| formula | space group | system | method | average outward breathing displacement of the defect's nearest neighbours [Å] | max. displacement of host atoms [Å] |
|---|---|---|---|---|---|
| HfPdSi | Pnma | neutral Hf-on-Pd antisite, 24-atom cell | r2SCAN meta-GGA | 0.036 | 0.120 |